With rev-vdW-DF2, we obtain for an adlayer of OH on the Al-terminated (100) surface of RuAl (slab cell with a surface area of 1.07 nm²) a surface work function at 7.4 adsorbates/nm² of 3.48 eV, an average Bader charge per adsorbate at a coverage of 7.4 nm⁻² of -0.90 e, a surface work function at 14.9 adsorbates/nm² of 3.60 eV and an average Bader charge per adsorbate at a coverage of 14.9 nm⁻² of -0.86 e.
Calculations on a pseudomorphic Zr film on Ta(100) (2-ML overlayer) with r²SCAN+rVV10 yield a surface work function of 3.97 eV, a closest film–substrate contact to Ta, first film layer of 3.02 angstrom, a QTAIM (Bader) charge per atom of the first layer of 0.63 e, an absolute Hirshfeld spin moment per atom of the top layer of 0.58 μ_B and a surface d-band center vs. E$_F$, top layer of 1.48 eV.
With rev-vdW-DF2, we obtain for adsorbed layer of Cl atoms on Ir(111) (slab cell with a surface area of 1.03 nm²) a surface work function at 4.8 adsorbates/nm² of 5.27 eV, an average Bader charge per adsorbate at a coverage of 4.8 nm⁻² of -0.34 e, a surface work function at 6.8 adsorbates/nm² of 5.58 eV, an average Bader charge per adsorbate at a coverage of 6.8 nm⁻² of -0.33 e, a surface work function at 7.8 adsorbates/nm² of 6.01 eV and an average Bader charge per adsorbate at a coverage of 7.8 nm⁻² of -0.32 e.
With r²SCAN+rVV10, we obtain for Cl adsorbed on clean Cu(110), coverage 1.4 nm⁻² (0.72 nm² slab cell) (remark: this method missed its lab check on level shifts) a surface work function of 5.02 eV and a work function change relative to the unmodified surface of 0.47 eV.
Calculations on one Zr atom on free-standing graphene with a four-atom hole (one C and its three neighbours) whose 6 rim atoms each carry one H (where it lands, in a periodic sheet of 74 atoms) with r²SCAN+rVV10 yield a Φ (atom side) of 3.93 eV.
Calculations on an adlayer of dmpd on Ru(0001) (1.59 nm² cell, dmpd: 2,4-dimethylpentadienyl) with rev-vdW-DF2 (remark: lies above a mixture of thinner and denser layers in rev-vdW-DF2) yield a surface work function at 3.1 adsorbates/nm² of 3.57 eV and an average Bader charge per adsorbate at a coverage of 3.1 nm⁻² of -0.59 e.
Calculations on pseudomorphic Zn on Ag(100) (2 monolayers) with r²SCAN+rVV10 yield a surface work function of 4.03 eV, a closest film–substrate contact to Ag, first film layer of 2.73 angstrom, a QTAIM (Bader) charge per atom of the first layer of 0.11 e and an absolute Hirshfeld spin moment per atom of the top layer of 0.00 μ_B.
Calculations on CH$_3$O adlayer on the Si-terminated MoSi$_2$(112) surface (tetragonal phase) (slab cell with a surface area of 1.24 nm²) with rev-vdW-DF2 (remark: the surface itself rearranges; at best metastable in rev-vdW-DF2; may be far too high, as forms that rebuild the surface were set aside) yield a surface work function at 12.1 adsorbates/nm² of 2.73 eV and an average Bader charge per adsorbate at a coverage of 12.1 nm⁻² of -0.81 e.
With r2SCAN meta-GGA, we obtain for a free-standing (111) slab, 0.92 nm thick, of CoSi$_2$ (cobalt silicide) (space group Fm$\bar{3}$m, no. 225) (slab of 9 atomic layers cleaved to leave Si 0.77 Å above the underlying Co plane on each face) (remark: this method missed its lab check on elements' work functions) a Φ of 5.35 eV.
Calculations on an adlayer of Me-amd on Ni-terminated δ-Ni2Si(100) (axes b < a < c) (1.57 nm² cell, Me-amd: N,N'-dimethylacetamidinate) with rev-vdW-DF2 yield a surface work function at 2.5 adsorbates/nm² of 2.94 eV, an average Bader charge per adsorbate at a coverage of 2.5 nm⁻² of -0.64 e, a surface work function at 3.2 adsorbates/nm² of 2.70 eV, an average Bader charge per adsorbate at a coverage of 3.2 nm⁻² of -0.66 e, a surface work function at 3.8 adsorbates/nm² of 2.43 eV and an average Bader charge per adsorbate at a coverage of 3.8 nm⁻² of -0.72 e.
With r²SCAN+rVV10, we obtain for an inhibitor layer of methanesulfonic acid (bound by MeSO3H → CH3SO3* + ½ H2) on bare Mo(110) (1.54 nm² cell, 0.7 molecules per nm²) a work function (WF) of 3.90 eV.
Calculations on TiN(100) + 5.6 O/nm² (adsorbed on the bare surface) (0.71 nm² slab cell) with r²SCAN+rVV10 (remark: a rebuilt layer, which a real surface needn't reach) yield a surface work function of 4.69 eV and a work function change relative to the unmodified surface of 1.89 eV.
Calculations on an adlayer of Me-amd on Ni/Si-terminated NiSi(010) (axes b < a < c) (1.16 nm² cell, Me-amd: N,N'-dimethylacetamidinate) with rev-vdW-DF2 (remark: at best metastable in rev-vdW-DF2; a forced packing, past saturation) yield a surface work function at 4.3 adsorbates/nm² of 2.28 eV and an average Bader charge per adsorbate at a coverage of 4.3 nm⁻² of -0.90 e.
Calculations on an adlayer of atomic N on Si-terminated NbSi2(10-12) (1.53 nm² cell) with rev-vdW-DF2 (remark: the surface itself rearranges; at best metastable in rev-vdW-DF2; may be far too high, as forms that rebuild the surface were set aside) yield a surface work function at 14.3 adsorbates/nm² of 4.96 eV, an average Bader charge per adsorbate at a coverage of 14.3 nm⁻² of -1.96 e, a surface work function at 15.0 adsorbates/nm² of 5.35 eV and an average Bader charge per adsorbate at a coverage of 15.0 nm⁻² of -1.97 e.
Calculations on pseudomorphic silver on a bare TiC (100) surface (2-ML overlayer) with r²SCAN+rVV10 yield a surface work function of 3.65 eV, a closest film–substrate contact to C, first film layer of 2.20 angstrom, a QTAIM (Bader) charge per atom of the first layer of 0.02 e, an absolute Hirshfeld spin moment per atom of the top layer of 0.00 μ_B and a surface d-band center vs. E$_F$, top layer of -4.37 eV.
Calculations on a pseudomorphic Ir film on V(110) (1 monolayer) with r²SCAN+rVV10 (remark: the slab's magnetism may be an artefact) yield a surface work function of 4.87 eV, a shortest bond from the contact layer to a substrate V atom of 2.56 angstrom, a QTAIM (Bader) charge per atom of the first layer of -0.52 e, an absolute Hirshfeld spin moment per atom of the top layer of 0.00 μ_B and a surface d-band center vs. E$_F$, top layer of -2.31 eV.
Calculations on a free-standing (111) slab, 1.09 nm thick, of RuSi (ruthenium silicide) (space group Pm$\bar{3}$m, no. 221) (13 atomic planes, top and bottom surfaces terminated by silicon) with RPBE on rescaled r²SCAN geometries (remark: this method missed its lab check on elements' work functions) yield a Φ of 5.00 eV.
Calculations on adsorbed layer of F atoms on W(110) (slab cell with a surface area of 1.14 nm²) with rev-vdW-DF2 yield a surface work function at 0.9 adsorbates/nm² of 5.08 eV, an average Bader charge per adsorbate at a coverage of 0.9 nm⁻² of -0.71 e, a surface work function at 2.6 adsorbates/nm² of 5.21 eV, an average Bader charge per adsorbate at a coverage of 2.6 nm⁻² of -0.70 e, a surface work function at 5.3 adsorbates/nm² of 5.38 eV and an average Bader charge per adsorbate at a coverage of 5.3 nm⁻² of -0.70 e.
With r²SCAN+rVV10, we obtain for pseudomorphic W on monolayer MoS2 (1 monolayer) a surface work function of 4.79 eV, a closest film–substrate contact to S, first film layer of 2.33 angstrom, a QTAIM (Bader) charge per atom of the first layer of 0.62 e, an absolute Hirshfeld spin moment per atom of the top layer of 0.00 μ_B and a surface d-band center vs. E$_F$, top layer of -0.35 eV.
Calculations on chlorine adatom layer on the aluminum-terminated Al$_3$Ti(110) surface (slab cell with a surface area of 1.4 nm²) with rev-vdW-DF2 (remark: lies above a mixture of thinner and denser layers in rev-vdW-DF2) yield a surface work function at 5.7 adsorbates/nm² of 5.35 eV and an average Bader charge per adsorbate at a coverage of 5.7 nm⁻² of -0.83 e.
With r²SCAN+rVV10, we obtain for one Li atom on free-standing graphene with a single C vacancy under 6% biaxial tensile strain (as-landed position, N$_{sheet}$ = 71 with PBC) a Φ (atom side) of 4.37 eV.
With rev-vdW-DF2, we obtain for the CHC* adlayer on Sc–Si-terminated ScSi(010) (axis lengths c < a < b) (slab cell with a surface area of 1.16 nm²) a surface work function at 6.9 adsorbates/nm² of 3.93 eV and an average Bader charge per adsorbate at a coverage of 6.9 nm⁻² of -0.92 e.
Calculations on CH(ads) on Pt(111) (slab cell with a surface area of 1.29 nm²) with rev-vdW-DF2 yield a surface work function at 7.0 adsorbates/nm² of 4.26 eV, an average Bader charge per adsorbate at a coverage of 7.0 nm⁻² of -0.17 e, a surface work function at 14.8 adsorbates/nm² of 2.99 eV and an average Bader charge per adsorbate at a coverage of 14.8 nm⁻² of -0.21 e.
With r²SCAN+rVV10, we obtain for a pseudomorphic Nb film on Ru(0001) (1 monolayer) a surface work function of 5.27 eV, a closest film–substrate contact to Ru, first film layer of 2.82 angstrom, a QTAIM (Bader) charge per atom of the first layer of 0.28 e, an absolute Hirshfeld spin moment per atom of the top layer of 0.00 μ_B and a surface d-band center vs. E$_F$, top layer of 0.81 eV.
Calculations on pseudomorphic Mo on Ta(110) (2 monolayers) with r²SCAN+rVV10 yield a surface work function of 4.54 eV, a closest film–substrate contact to Ta, first film layer of 2.77 angstrom, a QTAIM (Bader) charge per atom of the first layer of -0.11 e, an absolute Hirshfeld spin moment per atom of the top layer of 0.00 μ_B and a surface d-band center vs. E$_F$, top layer of -0.02 eV.
Calculations on CH$_2$CHCH$_2$-covered Si-terminated PtSi(011) (cell axes b < a < c) (slab cell with a surface area of 1.58 nm²) with rev-vdW-DF2 yield a surface work function at 3.2 adsorbates/nm² of 4.02 eV, an average Bader charge per adsorbate at a coverage of 3.2 nm⁻² of -0.99 e, a surface work function at 3.8 adsorbates/nm² of 4.15 eV, an average Bader charge per adsorbate at a coverage of 3.8 nm⁻² of -0.83 e, a surface work function at 5.1 adsorbates/nm² of 4.33 eV and an average Bader charge per adsorbate at a coverage of 5.1 nm⁻² of -0.62 e.
Calculations on a pseudomorphic Ru film on Ti(0001) (1 monolayer) with r²SCAN+rVV10 (remark: the slab's magnetism may be an artefact; includes a change of the substrate itself) yield a surface work function of 4.48 eV, a closest film–substrate contact to Ti, first film layer of 2.30 angstrom, an absolute Hirshfeld spin moment per atom of the top layer of 0.00 μ_B and a surface d-band center vs. E$_F$, top layer of -1.25 eV.
With r²SCAN+rVV10, we obtain for a pseudomorphic Au film on Pd(111) (2-ML overlayer) (remark: the program warned about an electronic state; the slab's magnetism may be an artefact) a surface work function of 5.38 eV, a closest film–substrate contact to Pd, first film layer of 2.85 angstrom, a QTAIM (Bader) charge per atom of the first layer of 0.00 e, an absolute Hirshfeld spin moment per atom of the top layer of 0.01 μ_B and a surface d-band center vs. E$_F$, top layer of -3.81 eV.
With r²SCAN+rVV10, we obtain for a pseudomorphic Zn film on W(100) (3-ML overlayer) (remark: the slab's magnetism may be an artefact) a surface work function of 3.80 eV, a closest film–substrate contact to W, first film layer of 2.69 angstrom, a QTAIM (Bader) charge per atom of the first layer of -0.07 e and an absolute Hirshfeld spin moment per atom of the top layer of 0.00 μ_B.
With PBEsol on rescaled r²SCAN geometries, we obtain for a free-standing 1.73 nm thick (0001) film of Os (space group P63/mmc) (8 atomic layers) (remark: this method missed its lab check on elements' work functions) a Φ of 5.42 eV.
With RPBE on rescaled r²SCAN geometries, we obtain for a freestanding [001]-oriented nanowire, 1.72 nm in diameter, of CuAl$_2$ intermetallic (space group I4/mcm, no. 140) (78 atoms/cell, cell formula Al$_{52}$Cu$_{26}$) (remark: this method missed its lab check on elements' work functions) a Φ of 4.27 eV.
Calculations on one Sn atom on free-standing graphene with a single C vacancy (where it lands, in a periodic sheet of 71 atoms) with r²SCAN+rVV10 yield a Φ (atom side) of 4.48 eV.